{"formula": "rhombohedral MgSc2SnO6", "sg": "R3", "xc": "r²SCAN", "E_form [eV atom⁻¹]": -3.05}
{"formula": "HfTiB4", "sg": "P6/mmm", "xc": "GGA-PBEsol", "mean atomic volume [Å³ per atom]": 9.1}
{"formula": "post-perovskite CaSnO3", "xc": "HSE", "calculated minimum direct energy gap [eV]": 4.270}
{"formula": "Ta2VCN2", "sg": "Cm", "xc": "r²SCAN", "⟨d⟩ from the V site to its 6 NNs [angstrom]": 2.166}
{"formula": "Ag2ZnSiSSe3", "sg": "Cm", "case": "-1.6% biaxial strain in the (100) plane", "xc": "PET-OMAD-S (machine-learned potential)", "energy difference ΔE with respect to the unstrained lattice [meV per atom]": 3.680, "⟨σ_∥⟩ (tension positive) [GPa]": -1.663}
{"formula": "tetragonal Cs2ZnTiTe4", "sg": "I-42m", "xc": "HSE", "mean atomic volume [Å³ per atom]": 38.1}
{"formula": "CsCl-type PdIn", "case": "(111) plane strained biaxially by -2%", "xc": "LDA", "remark": "without LO-TO splitting", "highest phonon wavenumber at q = 0 (without LO–TO splitting) [cm^-1]": 169}
{"formula": "orthorhombic LaAg2Au2", "sg": "Immm", "xc": "PET-OMat-S (machine-learned potential)", "maximum zone-centre phonon frequency ω_max of the modelled cell [cm^-1]": 177.5}
{"formula": "hexagonal VP", "sg": "P-6m2", "experimental value": "VP (hexagonal, P63/mmc): density = 5 g/cm³ (theoretical density)", "xc": "r²SCAN", "theoretical density [g cm⁻³]": 5.134, "average nearest-neighbour interatomic distance [angstrom]": 2.390, "length of lattice vector a [angstrom]": 3.122, "lattice parameter c [angstrom]": 3.139, "min. NN distance for V [angstrom]": 2.390}
{"formula": "cinnabar (HgS)", "sg": "P3221", "xc": "PBEsol+D3", "softest optical mode frequency at q = 0 (negative if unstable) [cm^-1]": 44.05}
{"formula": "rhombohedral In2SSe2", "sg": "R-3m", "xc": "rVV10", "softest optical mode frequency at q = 0 (negative if unstable) [cm^-1]": -118.2}
{"formula": "Li4In3Ga", "sg": "P4/mmm", "xc": "GGA-PBEsol", "K_0 [GPa]": 32}
{"formula": "orthorhombic Cs2SeF2Br2Cl2", "sg": "Fmmm", "xc": "DSH", "calculated E_gap [eV]": 4.16}
{"formula": "cubic Fr2LuAgBr6", "sg": "Fm-3m", "case": "ε_[110] = +1.5%, uniaxial", "xc": "r2SCAN+D3(BJ)-ATM", "softest optical mode frequency at q = 0 (negative if unstable) [cm^-1]": 20.96, "⟨ε_∞⟩": 3.464, "orientationally averaged refractive index in the long-wavelength limit": 1.861}
{"formula": "tetragonal ordered Mg0.5Zn0.5SiAs2", "sg": "I-4", "xc": "PET-OMat-S (machine-learned potential)", "remark": "without LO-TO splitting", "highest phonon wavenumber at q = 0 (without LO–TO splitting) [cm^-1]": 378}
{"formula": "orthorhombic Y2RuNiZn", "sg": "Imm2", "case": "(001) plane strained biaxially by -2%", "xc": "r²SCAN", "remark": "without LO-TO splitting", "highest phonon wavenumber at q = 0 (without LO–TO splitting) [cm^-1]": 210}
{"formula": "IBr3", "sg": "P-1", "xc": "rVV10", "calculated E_gap [eV]": 0.64}
{"formula": "Ta2HfSi3C6", "sg": "P3m1", "xc": "HSE12s", "calculated E_gap [eV]": 0.00}
{"formula": "cubic Ca2AuSb", "sg": "Fm-3m", "xc": "r²SCAN", "E_form [eV atom⁻¹]": -1.02}
{"formula": "K2TeS3", "sg": "Cc", "case": "on the lattice of Ag2TeS3", "xc": "GGA-PBEsol", "softest optical mode frequency at q = 0 (negative if unstable) [cm^-1]": 43.23, "⟨ε_∞⟩": 7.957, "orientationally averaged refractive index in the long-wavelength limit": 2.821}
{"formula": "monoclinic ordered In0.75Ga0.25P0.75As0.25", "sg": "Pm", "xc": "TM", "calculated minimum direct energy gap [eV]": 0.701}
{"formula": "tetragonal ordered Cd0.6Hg0.4Se0.2Te0.8", "sg": "I-4m2", "xc": "PET-OMat-S+D3(BJ) (machine-learned potential)", "softest optical mode frequency at q = 0 (negative if unstable) [cm^-1]": 16.22}
{"formula": "rhombohedral ordered Ge0.5Si3.5C", "sg": "R3m", "case": "(0001) plane strained biaxially by -3%", "xc": "r²SCAN", "electronic density of states near the Fermi level (within about 0.2 eV) [states/eV per atom]": 0.122, "energy difference ΔE with respect to the unstrained lattice [meV per atom]": 19.15, "⟨σ_∥⟩ (tension positive) [GPa]": -6.078}
{"formula": "hexagonal ordered Zr0.5Ti0.5B2", "sg": "P6/mmm", "xc": "r2SCAN+rVV10", "ρλ product along [001] [10⁻¹⁶ Ω m²]": 29.82}